DFT results

When the gas-phase protonolysis Si(CH₃)₃(N(CH₃)₂) + CH₃SH → Si(CH₃)₃(SCH₃) + HN(CH₃)₂ is calculated with ωB97X-D3(BJ), the R_Si–N (reacting bond in reactant 1) is 1.74 Å, the Mayer bond order in reactant 1 of the Si–N bond involved in the reaction is 1.07, the Si Hirshfeld charge (first reactant) is 0.41 e, the length of the reacting H–S bond in the second reactant is 1.34 Å and the Mayer bond index for the H-S bond that reacts in the second reactant is 0.98. We ran B3LYP-D4/C-PCM on the first transition structure in the reaction where HF cleaves the Si–N bond of Si(NH₂)₃–NH₂ (a molecular model of silicon nitride) in water (1 further explicit water, etchant at 1 mol/L, associative path; at this point: Si-F forms) and found that its Si–N distance to the leaving group is 1.702 Å, its imag. freq. (abs. value) is 178 cm⁻¹, its length of the forming Si–F bond is 2.350 Å and its forming bond–leaving group bond angle is 79 degrees.